Computed values

Within r2SCAN+rVV10 shifted to the HSE06 gap, Sn2(OH)2Cl6·5H2O [C2/c] is found to have a refractive index at 589 nm in a direction 45° from the a axis of 1.66, a refractive index n_b at 589 nm of 1.68 and a n(589 nm) at 41° from c of 1.70.

Within r2SCAN+rVV10 shifted to the HSE06 gap, Ca3Ag2Br8 [C2/m] is found to have a RI (589 nm, ⊥ bc plane) of 1.86, a n_c(589 nm) of 1.90 and a refractive index n_b at 589 nm of 1.91.

C15H10N2OS [P-1] was studied in r2SCAN+rVV10 shifted to the HSE06 gap, where its n(589 nm) at 36° from the b axis equals 1.72, its n(589 nm) at 41° from c equals 1.95 and its refractive index at 589 nm in a direction 41° from the a axis equals 2.30.

Within r2SCAN+rVV10 shifted to the HSE06 gap, RbZnBrCl2 [P2_1/m] is found to have a refractive index n_b at 589 nm of 1.68, a n(589 nm) at 7° from c of 1.69 and a refractive index at 589 nm nearly normal to the bc plane of 1.74.